crystal & theory & remark & thermodynamic energy threshold E$_{thr}$ at 0 K [eV] \\
\hline
the gas-phase dissociative ionization e⁻ + SCl2 → SCl + Cl⁺ + 2 e⁻ & CCSD(T)//ωB97X-D3(BJ) & not checked against measurements & 15.42 \\
the gas-phase dissociative electron attachment e⁻ + Cu(NH2) → Cu⁻ + NH2 & ωB97M-V//ωB97X-D3(BJ) & not checked against measurements & 1.48 \\
gas-phase dissociative ionization e⁻ + Rh(EtCp)2 → Rh(EtCp) + EtCp⁺ + 2 e⁻ & ωB97M-V//ωB97X-D3(BJ) & not checked against measurements; a ground state's spin is unsure & 11.70 \\
dissociative electron attachment to gas-phase GeClBr yielding Cl⁻ and GeBr & r²SCAN-D4//ωB97X-D3(BJ) & not checked against measurements & 0.50 \\
gas-phase dissociative ionization e⁻ + V(NEtMe)3 → V(NEtMe)2⁺ + NEtMe + 2 e⁻ & B2GP-PLYP-D3(BJ)//ωB97X-D3(BJ) & not checked against measurements & 8.73 \\
gas-phase dissociative ionization e⁻ + BH(OiPr) → BH + OiPr⁺ (rearranged) + 2 e⁻ & CCSD(T)//ωB97X-D3(BJ) & not checked against measurements & 10.74 \\
the gas-phase dissociative electron attachment e⁻ + GeH3(OtBu) → GeH2(OtBu) + H⁻ & B2GP-PLYP-D3(BJ)//ωB97X-D3(BJ) & not checked against measurements & 2.92 \\
reaction GaOBr(g) + e⁻ → GaBr⁺(g) + O(g) + 2e⁻ & r²SCAN-D4//ωB97X-D3(BJ) & not checked against measurements & 12.85 \\